{"compound": "V2AlC MAX phase", "system": "O_C center, substituted fraction x = 1/8", "method": "OFR2", "remark": "doubtful: it includes the strain energy of another functional's geometry", "substitutional energy [eV]": -1.85}
{"compound": "Ge3As2P", "space_group": "#12", "system": "2D form, thickness 1 layer", "method": "HSE12s", "calculated Eg (direct) [eV]": 2.392, "hole conductivity effective mass (directional harmonic mean) [mₑ]": 1.188}
{"compound": "Nb3B4", "space_group": "Immm", "method": "HSE03+SOC", "density of states within about 0.4 eV of the Fermi energy [states/eV per atom]": 0.265}
{"compound": "fergusonite YNbO4", "space_group": "#15", "system": "Au_Nb center, substituted fraction x = 1/8", "method": "r2SCAN meta-GGA", "unit cell dimension a [Å]": 6.979, "lattice parameter b [Å]": 10.95, "c [Å]": 5.075, "⟨dNN⟩ (dopant site, 4-fold coordination) [Å]": 1.987, "relative variation of the volume per atom [%]": 0.018}